{"compound": "InAlN2", "space_group": "R-3m", "system": "at 12 GPa", "method": "DFT-PBEsol", "remark": "doubtful", "mean lattice thermal conductivity at 300 K [W/(m K)]": 21.10, "lattice thermal conductivity along the c axis at 300 K [W/(m K)]": 20.54, "mean lattice thermal conductivity at 300 K with a single isotope of each element [W/(m K)]": 21.14}
{"compound": "MgCdC2N4", "space_group": "R-3m", "system": "(1+1) SL", "method": "PET-OMat-S (machine-learned potential)", "mean lattice thermal conductivity at 300 K [W/(m K)]": 3.964, "lattice thermal conductivity across the c axis at 300 K [W/(m K)]": 4.431, "lattice thermal conductivity along the c axis at 300 K [W/(m K)]": 3.029, "mean lattice thermal conductivity at 300 K with a single isotope of each element [W/(m K)]": 3.998}
{"compound": "B2AsP", "space_group": "P3m1", "system": "(3+3) SL", "method": "DFT-PBEsol", "mean lattice thermal conductivity at 300 K [W/(m K)]": 298.7, "lattice thermal conductivity across the c axis at 300 K [W/(m K)]": 395.1, "lattice thermal conductivity along the c axis at 300 K [W/(m K)]": 106.0, "mean lattice thermal conductivity at 300 K with a single isotope of each element [W/(m K)]": 323.1}
{"compound": "Rb2Li2SSe", "space_group": "P4mm", "method": "PET-OMat-S (machine-learned potential)", "mean lattice thermal conductivity at 300 K [W/(m K)]": 1.307, "lattice thermal conductivity across the c axis at 300 K [W/(m K)]": 1.532, "lattice thermal conductivity along the c axis at 300 K [W/(m K)]": 0.857, "mean lattice thermal conductivity at 300 K with a single isotope of each element [W/(m K)]": 1.317}